{"compound": "Cd₃Mg₃SSe₅", "space_group": "P3m1", "system": "Cl_Se (site 2 of 5), 1 of 20 replaced", "method": "r2SCAN+D3(BJ)-ATM", "calculated maximum gap around the Fermi energy [eV]": 1.683, "calculated energy of the lowest unoccupied state relative to the highest occupied state [eV]": 0.000}
{"compound": "Ge₂Si₃C₅", "space_group": "R3m", "system": "neutral v_Si (site 1 of 3), 40-atom simulation cell", "method": "r2SCAN meta-GGA", "remark": "doubtful", "total spin magnetic moment of the cell [μB]": 0.374, "highest spin moment of any atom [μB]": 0.222}